First-principles data

PBEsol on r2SCAN+rVV10 geometries run on periodic stack of TiO2 and SnO2 (101) layers sharing one rutile lattice, 1/3 periodicity in cation planes, stress-free cell of Pc symmetry, with a, b and c following the ideal rutile axes (remark: not checked against measurements) finished: average BEC of O along a = -2.26 e, mean oxygen dynamical effective charge along the b axis = -2.30 e, mean Born effective charge Z*cc of O = -2.54 e
PBEsol on r2SCAN+rVV10 geometries run on perovskite cell of 8 BaTiO3 units with co-substitution of 6 Ba by Ca and 6 Ti by Hf, one SQS supercell, zero stress, Cc symmetry, apc ≤ bpc ≤ cpc (remark: not checked against measurements) finished: average BEC of O along a = -2.77 e, mean oxygen dynamical effective charge along the b axis = -2.77 e, mean Born effective charge Z*cc of O = -2.71 e